DFT results

| Crystal | Symmetry | System | Method | Remark | Result |
|---|---|---|---|---|---|
| Al₃Ti | I4/mmm | oxygen hopping between interstitial positions, along the axis of easiest diffusion, little anisotropy | r2SCAN + harmonic transition-state theory | not checked against measurements | log10 of the diffusivity in m²/s (100 °C) -11.0; log10 of the diffusivity in m²/s (400 °C) -9.2; log10 of the diffusivity in m²/s (800 °C) -8.2; activation energy of diffusion (Arrhenius slope at 400 °C) 0.37 eV; log10 of the diffusion prefactor D0 in m²/s (400 °C) -6.4 |
| Ir(EtCp)(CO)2 adsorbed on Ir(111) | - | - | detailed balance with unit sticking on optB88-vdW//rev-vdW-DF2 | the same calculation in rev-vdW-DF2 missed its lab check on binding energies | log10 of the desorption rate constant in s⁻¹ (200 °C) -18.7; log10 of the desorption rate constant in s⁻¹ (300 °C) -12.1; log10 of the desorption rate constant in s⁻¹ (400 °C) -7.5 |